Q: What does HSE06 give for a (1 1 0)-oriented Sr2Ca2Mg surface (I4/mmm, tetragonal) (5.9 Å thick)?
A: The DOS near EF (about ±0.2 eV) is 0.872 states/eV per atom.

Task: estimate the PBEsol result for a (11-20)-oriented LaNi2Ga surface (R-3m, rhombohedral) (12.4 Å thick).
Answer: DOS near EF (about ±0.2 eV) 0.689 states/eV per atom